Formula	Case	Method	Highest harmonic wavenumber [cm-1]
aqueous [Fe(C2H4NO2)(OH)(H2O)3]	octahedral, quintet, ligand bound by 1 amine N and 1 carboxyl O; ligand, in any protonation state: glycinate	B3LYP-D4/C-PCM with no outer waters	3838
aqueous [Ta(C7H4O3)(OH)3(H2O)]	distorted octahedral, singlet, ligand bound by 1 carboxyl O and 1 phenolic O; ligand, in any protonation state: salicylate	B3LYP-D4/C-PCM with no outer waters	3824
[WOCl2(OH)2(H2O)]- (solvent: water)	distorted octahedral geometry, doublet spin state	B3LYP-D4/C-PCM with no outer waters	3823
[Cd(C2O4)2(H2O)2]²⁻ in aqueous solution	distorted octahedral, singlet, ligand bound by 4 carboxyl O; ligand, in any protonation state: oxalate	B3LYP-D4/C-PCM with no outer waters	3832
aqueous [Ce(C4H4O5)(H2O)6]⁺	tricapped trigonal prismatic, doublet, ligand bound by 1 alcohol OH and 2 carboxyl O, protonated at coordinated alcohol O; ligand, in any protonation state: L-malate	B3LYP-D4/C-PCM with no outer waters	3838
[Ru(C2H8N2)3]³⁺ dissolved in water	octahedral, doublet, ligand bound by 6 amine N; ligand, in any protonation state: ethylenediamine	B3LYP-D4/C-PCM with no outer waters	3516
[Zr(C4H4O5)(OH)2(H2O)2]⁰(aq)	distorted pentagonal bipyramidal, singlet, ligand bound by 1 alcohol OH and 2 carboxyl O, protonated at coordinated alcohol O; ligand, in any protonation state: L-malate	B3LYP-D4/C-PCM with no outer waters	3827
aqueous [WF(OH)5]²⁻	octahedral, triplet	B3LYP-D4/C-PCM with no outer waters	3789
aqueous [Hg(C2H8N2)2]²⁺	roughly tetrahedral, singlet, ligand bound by 4 amine N; ligand, in any protonation state: ethylenediamine	B3LYP-D4/C-PCM with no outer waters	3567
aqueous [GeF2(OH)]⁻	trigonal pyramidal, singlet	B3LYP-D4/C-PCM with no outer waters	3787
aqueous [Au(SO4)2(H2O)2]⁻	square planar, singlet, ligand bound by 2 sulfuryl O; ligand, in any protonation state: sulfate	B3LYP-D4/C-PCM with no outer waters	3706
aqueous species Sr(C4H5O6)(H2O)7⁺	dodecahedral, singlet, ligand bound by 1 carboxyl O, protonated at alcohol O ×2 and carboxyl O; ligand, in any protonation state: L-tartrate	B3LYP-D4/C-PCM with no outer waters	3854